First-principles data

| Formula | Case | Functional | Remark | Result |
|---|---|---|---|---|
| isolated slab with 8 metal-atom layers built from bulk P21/c Hf0.5Zr0.5O2 in the (110) orientation | layered Hf/Zr ordering, 4 adsorbed H2O per face, 38 Å² surface cell | r²SCAN+rVV10 | not checked against measurements; some molecules are loosely bound and turn easily; sensitive to the arrangement of H | mean d(M–O_3c) on the higher-E_vac face 2.08 angstrom; average Bader charge of O bonded to 3 cations at the surface with the higher vacuum level -1.30 e; mean d(cation–OH) for OH bonded to 1 cation on the face with higher E_vac 2.14 angstrom; ⟨q_Bader⟩ for OH coordinated by 1 cation on the higher-E_vac surface -0.70 e; mean bond distance of OH bridging 2 cations on the side with the higher vacuum level 2.15 angstrom; average Bader charge of OH bridging 2 cations on the termination with the higher vacuum level -0.69 e |
| free-standing (100) slab of tetragonal (P42/nmc) HfO2 with 8 cation layers | orientation given for a 3.6 × 3.6 × 5.2 Å bulk cell, each surface carrying 2 adsorbed H2O per 37 Å² | r²SCAN+rVV10 | not checked against measurements | mean d(M–O_3c) at the surface 2.09 angstrom; mean net Bader charge of surface O coordinated to 3 metal atoms -1.31 e; ⟨d_M–OH⟩ for 1-coordinate surface OH 2.08 angstrom; mean Bader charge q_B of surface OH ligands bound to 1 metal centre -0.70 e; average metal–OH bond length of surface μ_2-OH 2.21 angstrom; mean Bader charge of surface μ_2-OH -0.70 e |
| isolated slab with 2 metal-atom layers built from bulk P21/c ZrO2 in the (-111) orientation | 4 H2O adsorbed on each surface per 44 Å² cell | r²SCAN+rVV10 | not checked against measurements | mean d(M–O_3c) at the surface 2.13 angstrom; mean net Bader charge of surface O coordinated to 3 metal atoms -1.32 e; mean d(M–O_4c) at the surface 2.19 angstrom; mean net Bader charge of surface O coordinated to 4 metal atoms -1.35 e; ⟨d_M–OH⟩ for 1-coordinate surface OH 2.17 angstrom; mean Bader charge q_B of surface OH ligands bound to 1 metal centre -0.69 e |